Simulation summary

DFT-PBEsol predicts that Hf₂Mg₂C [R3̄m, no. 166] (remark: without LO-TO splitting) has a highest phonon wavenumber at q = 0 (without LO–TO splitting) of 614 cm-1.
DFT-r2SCAN predicts that Cd₂SiTe₄ [I4̄2m, no. 121] (remark: without LO-TO splitting) has a highest phonon wavenumber at q = 0 (without LO–TO splitting) of 362 cm-1.
DFT-PBEsol gives Li₄CdN₂ [C2/m, no. 12] (remark: doubtful: it relaxed to a cell whose proportions differ from the given one's by over 8%; without LO-TO splitting) a highest phonon wavenumber at q = 0 (without LO–TO splitting) of 628 cm-1.
DFT-PBEsol predicts that Hg₂MgSSe₂ [P3̄m1, no. 164] (remark: without LO-TO splitting) has a highest phonon wavenumber at q = 0 (without LO–TO splitting) of 252 cm-1.
PET-OMAD-S (machine-learned potential) predicts that Al5Ga3N6Sb2 [Cm] (remark: without LO-TO splitting) has a highest phonon wavenumber at q = 0 (without LO–TO splitting) of 730 cm-1.
optB88-vdW gives YRh₂B₂C [I4/mmm, no. 139] (under 20 GPa) (remark: without LO-TO splitting) a highest phonon wavenumber at q = 0 (without LO–TO splitting) of 1411 cm-1.
PET-OMAD-S (machine-learned potential) gives Sn3SeTe2 [P-3m1] (-0.5% uniaxial strain along [0001]) (remark: without LO-TO splitting) a highest phonon wavenumber at q = 0 (without LO–TO splitting) of 136 cm-1.
SevenNet-0 (machine-learned potential) gives MgZrIrIn [F4̄3m, no. 216] (remark: without LO-TO splitting) a highest phonon wavenumber at q = 0 (without LO–TO splitting) of 236 cm-1.
Stillinger-Weber (force field) gives HgZnS₂ [P6₃mc, no. 186] (remark: without LO-TO splitting) a highest phonon wavenumber at q = 0 (without LO–TO splitting) of 450 cm-1.
PET-OMat-S (machine-learned potential) gives Y2GaAl [P4/mmm] (remark: without LO-TO splitting) a highest phonon wavenumber at q = 0 (without LO–TO splitting) of 225 cm-1.
SevenNet-l3i5 (machine-learned potential) gives AuZn₅Ga₄ [R3̄m, no. 166] (remark: without LO-TO splitting) a highest phonon wavenumber at q = 0 (without LO–TO splitting) of 168 cm-1.
PET-OMat-S (machine-learned potential) gives MnZnF₄ [Pnc2, no. 30] (remark: not the ground state; without LO-TO splitting) a highest phonon wavenumber at q = 0 (without LO–TO splitting) of 460 cm-1.
PET-OMat-S (machine-learned potential) predicts that LiB₃S₅ [P1, no. 1] (remark: without LO-TO splitting) has a highest phonon wavenumber at q = 0 (without LO–TO splitting) of 946 cm-1.
DFT-PBEsol gives caesium iodate (CsIO₃) [R3m, no. 160] (-2.4% biaxial strain parallel to (0001), zero out-of-plane strain) (remark: without LO-TO splitting) a highest phonon wavenumber at q = 0 (without LO–TO splitting) of 694 cm-1.
MACE-MPA-0 (machine-learned potential) predicts that yttrium disulfide (YS₂) [C2/m, no. 12] (remark: without LO-TO splitting) has a highest phonon wavenumber at q = 0 (without LO–TO splitting) of 508 cm-1.
PET-OMat-S (machine-learned potential) gives Ta₈Cr [I4/mmm, no. 139] (remark: without LO-TO splitting) a highest phonon wavenumber at q = 0 (without LO–TO splitting) of 188 cm-1.